formula & space group & theory & result \\
\hline
Ca₃P₃N₇ & No. 13 & r2SCAN & electron effective mass m* 1.40 mₑ \\
Ti₂Co₄GaAl & No. 123 & r2SCAN & Co–Al nearest-neighbor distance 2.51 angstrom; Ti–Co nearest-neighbor distance 2.51 angstrom; Co–Ga nearest-neighbor distance 2.52 angstrom \\
Dy₂Fe₂Si₂C & No. 12 & r2SCAN & mean atomic volume 15.6 Å³/atom \\
CsMgCl3·6H2O & C2/c & r2SCAN & first-order pressure coefficient of the electronic gap 157 meV/GPa; calculated band-gap deformation potential dE_g/d ln V -2.84 eV; calculated V(∂E_g^dir/∂V) -2.84 eV; bulk modulus of elasticity 18.1 GPa \\